Calculated properties

When SnCl4 adsorbed on α-quartz SiO2(0001) with 9.7 geminal silanols per nm² (coverage 0.70 per nm², intact) is calculated with RPBE-D3//r²SCAN+rVV10 (remark: the same calculation in r2SCAN+rVV10 missed its lab check), the adsorption energy E_ads (negative = exothermic) is -0.37 eV. When MoO₂ on the (110) surface of molybdenum precovered with 7.1 carbon atoms per nm² (A = 1.12 nm²) is calculated with rev-vdW-DF2 (remark: this method missed its lab check on clean surfaces; the surface itself rearranges; the layer rearranges into a higher form than its reference, and a lower one may exist; the layer has a lower arrangement that the search missed; the search may have missed a lower arrangement of the layer; may include a further rebuilding of the surface), the E_ads (negative if bound) is -7.39 eV. We ran rev-vdW-DF2 on SiF2I2 adsorbed on Si-terminated C54-TiSi2(111) (remark: this method missed its lab check) and found that its E_ads (negative if bound) is -0.46 eV and its E_f (vs. HF(g), SiH₄(g), HI(g), H₂(g)) is -4.22 eV. When dicobalt hexacarbonyl tert-butylacetylene adsorbed on bare Rh(111) (associative (non-dissociative) adsorption at 1.01 nm⁻²) is calculated with r²SCAN+rVV10 (remark: this method missed its lab check; at best metastable, as a reacted form is lower in r2SCAN+rVV10), the adsorption energy E_ads (negative = exothermic) is -5.02 eV. When BH₂Cl_ads on ruthenium (0001) is calculated with RPBE//rev-vdW-DF2 (remark: the same calculation in rev-vdW-DF2 missed its lab check), the E_ads (negative if bound) is -1.78 eV and the energy of formation from BH₃(g), HCl(g) and H₂(g) is -2.67 eV. We ran HSE06-D3//r²SCAN+rVV10 on N₂H₄ on fluorinated m-HfO₂(001) (7.6 bridging F/nm²) (associative (non-dissociative) adsorption at 0.95 nm⁻²) (remark: not checked against measurements; one of several forms of this termination; the surface is metastable, as it has a lower form) and found that its adsorption energy E_ads (negative = exothermic) is -2.03 eV. When SiH₄/Si(111):F, with each top-layer Si bonded to a single F (associative (non-dissociative) adsorption at 0.87 nm⁻²) is calculated with HSE06-D3//r²SCAN+rVV10 (remark: not checked against measurements; an idealized termination), the adsorption energy E_ads (negative = exothermic) is -0.18 eV. We ran HSE06-D3//r²SCAN+rVV10 on aniline adsorbed on bare β-Si3N4(0001) (associative (non-dissociative) adsorption at 0.67 nm⁻²) (remark: not checked against measurements; the surface is metastable, as it has a lower form) and found that its adsorption energy E_ads (negative = exothermic) is -4.73 eV. When benzene adsorbed on fluorinated α-Al2O3(0001), with 15.3 bridging F per nm² (associative (non-dissociative) adsorption at 0.73 nm⁻²) is calculated with rev-vdW-DF2//r²SCAN+rVV10 (remark: not checked against measurements), the adsorption energy E_ads (negative = exothermic) is -0.31 eV. When atomic Cl adsorbed on Al-terminated θ-CuAl2(001) precovered with 21.9 Cu per nm² (A = 1.46 nm²) is calculated with r²SCAN+rVV10//rev-vdW-DF2 (remark: the same calculation in rev-vdW-DF2 missed its lab check on clean surfaces; the surface itself rearranges; the layer rearranges into a lower form than its reference; the layer has a lower arrangement that the search missed; the layer is metastable), the E_ads (negative if bound) is -4.18 eV and the adsorption energy difference from the bare surface (positive if weaker) is -0.27 eV. When acetylacetone (enol) adsorbed on bare CoSi2(111), ending in a Si-Co-Si trilayer (associative (non-dissociative) adsorption at 0.91 nm⁻²) is calculated with vdW-DF2 (remark: not checked against measurements), the adsorption energy E_ads (negative = exothermic) is 0.04 eV. We ran ωB97M-V//r²SCAN+rVV10 on N₂O on the bare (101) surface of anatase TiO₂ (associative (non-dissociative) adsorption at 0.86 nm⁻²) and found that its adsorption energy E_ads (negative = exothermic) is -0.48 eV.